Calculated properties

Formula, Space group, Case, Method, ΔE vs. the undeformed cell [meV atom⁻¹], Average of the two in-plane principal stresses (tension taken as positive) [GPa]
BaO3Ta, Pm-3m, +2% biaxial strain in the (111) plane, MACE-MPA-0 (machine-learned potential), 8.099, 4.607
rock-salt NSc, Fm-3m, +3% biaxial strain in the (111) plane, DFT (PBEsol), 29.26, 13.16